DFT results

| compound | space group | theory | remark | relative energy vs. the Amm2 polymorph [meV atom⁻¹] |
|---|---|---|---|---|
| BaSrZr$_2$O$_6$ | P4/mmm, No. 123 | r2SCAN | doubtful: it includes the strain energy of another functional's geometry | -0.14 |
| Sr$_2$ZrSnO$_6$ | P4mm, No. 99 | SevenNet-l3i5+D3(BJ) (machine-learned potential) | - | 0.01 |
| MgZnO$_2$ | R$\bar{3}$m, No. 166 | PBEsol | - | 3.07 |
| rhombohedral perovskite KNbO$_3$ | - | r2SCAN | doubtful: it includes the strain energy of another functional's geometry | -0.71 |
| Pb$_2$SSe | R$\bar{3}$m, No. 166 | PET-OMat-S (machine-learned potential) | doubtful: it includes the strain energy of another functional's geometry | -51.46 |
| Pb$_2$ZrTiO$_6$ | P4mm, No. 99 | r2SCAN | doubtful: it includes the strain energy of another functional's geometry | -12.49 |
| PbZrO3 | Pnma | PBE | - | 1.79 |
| Pb$_2$HfTiO$_6$ | P4mm, No. 99 | rSCAN | doubtful: it includes the strain energy of another functional's geometry | -9.67 |
| tetragonal BaTiO3 | P4mm | SevenNet-0 (machine-learned potential) | - | 1.12 |